Simulation summary

We ran rev-vdW-DF2 on the reaction Rh(CH2CHCH2)(CO)2* → Rh(CH2CHCH2)(CO)* + CO* on Si-terminated MnP-type RhSi(011) (axes b < a < c) precovered with 7.6 Cl per nm² (1.58 nm² cell) (remark: the layer rearranges into a higher form than its reference, and a lower one may exist) and found that its transition-state Rh–C bond length for the bond being broken is 2.58 Å, its modulus of the imaginary harmonic frequency of the transition structure on a rigid slab is 94 1/cm, its total net Bader charge of the adsorbed species in the TS geometry is -0.63 e and its ZPE difference between transition state and initial state is -0.05 eV.
When the reaction Rh(C2H4)2(acac)* → Rh(C2H4)(acac)* + C2H4* on Rh(111) precovered with 6.4 CH3 per nm² (1.57 nm² cell, acac: acetylacetonate) is calculated with rev-vdW-DF2 (remark: a lower path may have been missed; DFT didn't follow the whole path), the transition-state Rh–C bond length for the bond being broken is 2.12 Å, the modulus of the imaginary harmonic frequency of the transition structure on a rigid slab is 333 1/cm, the total net Bader charge of the adsorbed species in the TS geometry is -0.18 e and the ZPE difference between transition state and initial state is -0.09 eV.